According to PBE0-D3(BJ)//ωB97X-D3(BJ), cleavage of the GaClBr–Br bond in gas-phase GaClBr₂ (remark: not checked against measurements) has a D_0 of 3.48 eV.
At the PBE0-D3(BJ)//ωB97X-D3(BJ) level, the gas-phase dissociation AlF3(NHMe2) → AlF3 + HNMe2 (remark: not checked against measurements) shows a D_0 of 1.92 eV.
According to B2GP-PLYP-D3(BJ)//ωB97X-D3(BJ), cleavage of the YCl₂(OH₂)–Cl bond in gas-phase YCl₃(OH₂) (remark: not checked against measurements) has a D_0 of 5.61 eV.
According to PBE0-D3(BJ)//ωB97X-D3(BJ), the gas-phase dissociation C3F3 → CF2 + C2F (parent molecule: trifluoropropargyl radical) (remark: not checked against measurements) has a D_0 of 4.45 eV.
According to B2GP-PLYP-D3(BJ)//ωB97X-D3(BJ), the gas-phase dissociation Ru(PhEt)(chd) → Ru(chd) + PhEt (PhEt: ethylbenzene, chd: 1,3-cyclohexadiene) (remark: not checked against measurements) has a D_0 of 3.63 eV.
According to PBE0-D3(BJ)//ωB97X-D3(BJ), cleavage of the GeF₃(OH₂)–F bond in gas-phase GeF₄(OH₂) (remark: not checked against measurements) has a D_0 of 5.00 eV.
According to PBE0-D3(BJ)//ωB97X-D3(BJ), the gas-phase dissociation ZnCl2 → ZnCl + Cl (remark: not checked against measurements) has a D_0 of 4.32 eV.
According to B2GP-PLYP-D3(BJ)//ωB97X-D3(BJ), the gas-phase dissociation TiCp2Cl2 → TiCpCl2 + Cp (remark: not checked against measurements) has a D_0 of 2.86 eV.
According to ωB97M-V//ωB97X-D3(BJ), cleavage of the CHF–F bond in gas-phase CHF₂ (remark: not checked against measurements) has a D_0 of 4.79 eV.
At the r2SCAN-D4//ωB97X-D3(BJ) level, the gas-phase dissociation ZnMe(iPr) → ZnMe + iPr (remark: not checked against measurements) shows a D_0 of 2.41 eV.
At the r2SCAN-D4//ωB97X-D3(BJ) level, the gas-phase dissociation Te(iPr)Cl → Te(iPr) + Cl (remark: not checked against measurements; a structure keeps a stray imaginary mode) shows a D_0 of 2.69 eV.
At the r2SCAN-D4//ωB97X-D3(BJ) level, the gas-phase dissociation BMe(NEt2) → BMe + NEt2 (remark: not checked against measurements) shows a D_0 of 4.28 eV.
According to CCSD(T)//ωB97X-D3(BJ), cleavage of the RuBr–Br bond in gas-phase RuBr₂ (remark: not checked against measurements; includes a large, rough spin-orbit shift) has a D_0 of 3.40 eV.
At the r2SCAN-D4//ωB97X-D3(BJ) level, cleavage of the MoOBr₂–O bond in gas-phase MoO₂Br₂ (remark: not checked against measurements) shows a D_0 of 6.38 eV.
According to PBE0-D3(BJ)//ωB97X-D3(BJ), cleavage of the OsCl₄–O bond in gas-phase OsOCl₄ (remark: not checked against measurements; a ground state's spin is unsure) has a D_0 of 4.49 eV.
At the r2SCAN-D4//ωB97X-D3(BJ) level, the gas-phase dissociation GaH3(NHMe2) → GaH2(NHMe2) + H (remark: not checked against measurements) shows a D_0 of 3.45 eV.
At the ωB97M-V//ωB97X-D3(BJ) level, the gas-phase dissociation SnMe2(OMe)2 → SnMe(OMe)2 + CH3 (remark: not checked against measurements) shows a D_0 of 2.91 eV.
According to r2SCAN-D4//ωB97X-D3(BJ), cleavage of the HOCO–H bond in gas-phase HCOOH (parent molecule: formic acid) (remark: not checked against measurements) has a D_0 of 4.07 eV.
At the CCSD(T)//ωB97X-D3(BJ) level, the gas-phase dissociation BH(OMe) → B(OMe) + H (remark: not checked against measurements) shows a D_0 of 2.28 eV.
According to ωB97M-V//ωB97X-D3(BJ), the gas-phase dissociation InMe2(SiH3) → InMe(SiH3) + CH3 (remark: not checked against measurements) has a D_0 of 2.70 eV.
At the CCSD(T)//ωB97X-D3(BJ) level, cleavage of the RuS–S bond in gas-phase RuS₂ (remark: not checked against measurements; some of this molecule's thresholds have a large triples correction; a ground state's spin is unsure) shows a D_0 of 3.85 eV.
At the B2GP-PLYP-D3(BJ)//ωB97X-D3(BJ) level, cleavage of the TiHF₂–F bond in gas-phase TiHF₃ (remark: not checked against measurements) shows a D_0 of 5.94 eV.
According to PBE0-D3(BJ)//ωB97X-D3(BJ), the gas-phase dissociation BF3(NHMe2) → BF3 + HNMe2 (remark: not checked against measurements) has a D_0 of 1.18 eV.
At the B2GP-PLYP-D3(BJ)//ωB97X-D3(BJ) level, the gas-phase dissociation NEtMe2 → NEtMe + CH3 (parent molecule: ethyldimethylamine) (remark: not checked against measurements) shows a D_0 of 3.15 eV.